{"compound": "monoclinic Ag2CO3", "system": "+2% uniaxial deformation along [001]", "method": "LAK", "remark": "doubtful", "reciprocal of the direction-averaged inverse hole effective mass [mₑ]": 1.290}
{"compound": "BiSb3SeTe5", "system": "sheet, +4% uniaxial strain in its plane, at right angles to a shortest lattice vector", "method": "PBEsol", "reciprocal of the direction-averaged inverse hole effective mass [mₑ]": 0.338, "strain energy Es [meV/atom]": 8.376, "in-plane uniaxial stress (+ tensile, − compressive) [N/m]": 2.136}
{"compound": "HgCN2", "space_group": "P21/c", "system": "at 8 GPa", "method": "r2SCAN+rVV10", "reciprocal of the direction-averaged inverse hole effective mass [mₑ]": 1.645}
{"compound": "SiSeO", "space_group": "P3_1", "method": "r2SCAN", "reciprocal of the direction-averaged inverse hole effective mass [mₑ]": 0.959, "polycrystalline shear modulus in the Voigt-Reuss-Hill approximation [GPa]": 29.51, "E_VRH [GPa]": 73.39, "second-order elastic constant C11 [GPa]": 76.05, "second-order elastic constant C12 [GPa]": 26.93}
{"compound": "BeCd2Te2Se", "space_group": "Cm", "method": "PBEsol", "reciprocal of the direction-averaged inverse hole effective mass [mₑ]": 0.215, "polycrystalline shear modulus in the Voigt-Reuss-Hill approximation [GPa]": 16.49, "E_VRH [GPa]": 44.32, "VRH Poisson's ratio": 0.344, "polycrystalline longitudinal sound velocity [km/s]": 3.513}
{"compound": "NaBiTi2O6", "space_group": "R3", "method": "PBEsol", "remark": "doubtful", "reciprocal of the direction-averaged inverse hole effective mass [mₑ]": 2.144}
{"compound": "Na4MgSi2Se6", "space_group": "C2", "system": "-3% uniaxial strain along [100], other dimensions held", "method": "r2SCAN", "remark": "doubtful", "reciprocal of the direction-averaged inverse hole effective mass [mₑ]": 1.333}
{"compound": "YBiIn2O6", "space_group": "P-6m2", "method": "PBEsol", "reciprocal of the direction-averaged inverse hole effective mass [mₑ]": 1.822}
{"compound": "C2H7N3S2", "space_group": "P-1", "method": "vdW-DF2", "remark": "doubtful", "reciprocal of the direction-averaged inverse hole effective mass [mₑ]": 3.886}
{"compound": "Ba2CdSb2", "space_group": "Cmc2_1", "method": "mTASK", "reciprocal of the direction-averaged inverse hole effective mass [mₑ]": 0.325}
{"compound": "ordered Zr0.5Ti0.5O2", "space_group": "P2/c", "system": "-2% equibiaxial strain in (010)", "method": "r2SCAN", "reciprocal of the direction-averaged inverse hole effective mass [mₑ]": 1.865, "strain energy Es [meV/atom]": 12.76, "mean in-plane stress σ∥ (positive = tensile) [GPa]": -9.595}
{"compound": "orthorhombic BeSiN2", "space_group": "Pna2_1", "system": "+1.5% biaxial strain in (001), no Poisson relaxation", "method": "r2SCAN", "reciprocal of the direction-averaged inverse hole effective mass [mₑ]": 0.734, "strain energy Es [meV/atom]": 6.779, "mean in-plane stress σ∥ (positive = tensile) [GPa]": 8.787}
{"compound": "Mg2TiO4", "space_group": "Imma", "system": "-2.4% biaxial strain in the (010) plane", "method": "r2SCAN", "remark": "doubtful", "reciprocal of the direction-averaged inverse hole effective mass [mₑ]": 2.039}
{"compound": "CaGeCl4", "space_group": "C2/m", "method": "r2SCAN+rVV10", "reciprocal of the direction-averaged inverse hole effective mass [mₑ]": 1.156}
{"compound": "AlGaO3", "space_group": "C2/c", "method": "r2SCAN", "reciprocal of the direction-averaged inverse hole effective mass [mₑ]": 2.008}
{"compound": "KAu2PSe4", "space_group": "I222", "method": "r2SCAN", "reciprocal of the direction-averaged inverse hole effective mass [mₑ]": 0.578}
{"compound": "CaOF", "space_group": "C2/m", "system": "+1.2% equibiaxial strain in (001)", "method": "mBEEF", "remark": "doubtful", "reciprocal of the direction-averaged inverse hole effective mass [mₑ]": 7.584}
{"compound": "C16H8N2", "space_group": "P-1", "system": "at 4 GPa", "method": "EV93", "reciprocal of the direction-averaged inverse hole effective mass [mₑ]": 2.051}
{"compound": "corundum-type In2O3", "system": "-4.5% uniaxial deformation along [1-100]", "method": "PBEsol", "remark": "doubtful", "reciprocal of the direction-averaged inverse hole effective mass [mₑ]": 1.339}
{"compound": "ordered AlAs0.75Sb0.25", "space_group": "R3m", "system": "-2% uniaxial deformation along [0001]", "method": "N12", "reciprocal of the direction-averaged inverse hole effective mass [mₑ]": 0.262, "strain energy Es [meV/atom]": 3.721, "σ_uniaxial (tensile > 0) [GPa]": -2.446}
{"compound": "Li2MgZrSeS3", "space_group": "Pm", "method": "vdW-DF-cx", "reciprocal of the direction-averaged inverse hole effective mass [mₑ]": 0.696}
{"compound": "SrMg2P2O8", "space_group": "R-3", "method": "mBEEF", "remark": "doubtful", "reciprocal of the direction-averaged inverse hole effective mass [mₑ]": 2.597}
{"compound": "BNH2", "space_group": "P43212", "system": "at 2 GPa", "method": "rVV10", "reciprocal of the direction-averaged inverse hole effective mass [mₑ]": 6.011}
{"compound": "PbZnSSe", "space_group": "P63mc", "method": "vdW-DF-C09", "reciprocal of the direction-averaged inverse hole effective mass [mₑ]": 0.550}
{"compound": "chalcopyrite CuAlSe2", "system": "-0.5% uniaxial deformation along [001]", "method": "PBEsol", "reciprocal of the direction-averaged inverse hole effective mass [mₑ]": 0.319, "strain energy Es [meV/atom]": 0.091, "σ_uniaxial (tensile > 0) [GPa]": -0.246}
{"compound": "C10H4N2S2", "space_group": "P-1", "system": "-0.5% equibiaxial strain in (010)", "method": "rVV10", "reciprocal of the direction-averaged inverse hole effective mass [mₑ]": 1.752, "strain energy Es [meV/atom]": 0.042, "mean in-plane stress σ∥ (positive = tensile) [GPa]": -0.110}
{"compound": "ordered Ga0.5Sc0.5N", "space_group": "P-3m1", "method": "r2SCAN", "remark": "doubtful", "reciprocal of the direction-averaged inverse hole effective mass [mₑ]": 0.374}
{"compound": "GeNH6F", "space_group": "R3m", "method": "PBEsol+D3", "remark": "doubtful", "reciprocal of the direction-averaged inverse hole effective mass [mₑ]": 6.125}
{"compound": "CH3GeNO", "space_group": "Pnma", "system": "external pressure of 6 GPa", "method": "rVV10", "remark": "doubtful", "reciprocal of the direction-averaged inverse hole effective mass [mₑ]": 1.983}
{"compound": "Li2HCl", "space_group": "R-3m", "method": "vdW-DF-cx", "remark": "doubtful", "reciprocal of the direction-averaged inverse hole effective mass [mₑ]": 0.836}
{"compound": "ScTaO4", "space_group": "P1", "method": "PBEsol", "reciprocal of the direction-averaged inverse hole effective mass [mₑ]": 2.342, "E − E(P2/c ordering) [meV/atom]": 38.54}
{"compound": "Bi2Si3O9", "space_group": "P63/m", "system": "+1.2% uniaxial strain along [1-100]", "method": "PBEsol", "reciprocal of the direction-averaged inverse hole effective mass [mₑ]": 1.999, "strain energy Es [meV/atom]": 0.627, "σ_uniaxial (tensile > 0) [GPa]": 1.403}